Simulation summary

As replacing P (9-fold site) in CrNiP [P-62m, hexagonal] (1 in 9) was studied in r²SCAN, where its D(E) averaged from about 0.4 eV below to about 0.4 eV above EF equals 0.429 states/eV per atom, its spin polarisation of the electronic states near the Fermi level equals 33.70 %, its net spin magnetisation per cell equals 27.4 μB and its highest spin magnetic moment among all atomic sites equals 3.093 μB.